Ca2Sn (space group P63/mmc)
functional: DFT (r2SCAN)
mean Bader charge (Ca): 1.28 e
mean Bader charge (Sn): -2.56 e

CuPdSe2 (space group P-1)
functional: DFT (r2SCAN)
mean Bader charge (Cu): 0.47 e
mean Bader charge (Pd): 0.16 e
mean Bader charge (Se): -0.31 e

NiRh4Pt3 (space group I4/mmm)
functional: DFT (r2SCAN)
mean Bader charge (Ni): 0.39 e
mean Bader charge (Rh): 0.10 e
mean Bader charge (Pt): -0.27 e

Pd8Zn2P (space group P4/mmm)
functional: DFT (r2SCAN)
mean Bader charge (Pd): -0.16 e
mean Bader charge (Zn): 0.58 e
mean Bader charge (P): 0.10 e

HfTa2Ru3 (space group P4/mmm)
functional: DFT (r2SCAN)
mean Bader charge (Hf): 1.55 e
mean Bader charge (Ta): 1.20 e
mean Bader charge (Ru): -1.32 e

CdGaAlS4 (space group I-4)
functional: DFT (r2SCAN)
mean Bader charge (Cd): 0.96 e
mean Bader charge (Ga): 1.34 e
mean Bader charge (Al): 2.34 e
mean Bader charge (S): -1.16 e

MgPdAuSn (space group F-43m)
functional: DFT (r2SCAN)
mean Bader charge (Mg): 1.63 e
mean Bader charge (Pd): -0.85 e
mean Bader charge (Au): -1.20 e
mean Bader charge (Sn): 0.42 e

Y6OsI10 (space group P-1)
functional: r2SCAN+rVV10
mean Bader charge (Y): 1.72 e
mean Bader charge (Os): -3.11 e
mean Bader charge (I): -0.72 e